Formula	Symmetry	System	Functional	Density of states within about 0.2 eV of the Fermi energy [states/eV per atom]
WOF3	No. 63	+2.4% biaxial (100) strain at constant perpendicular cell length	LAK	0.701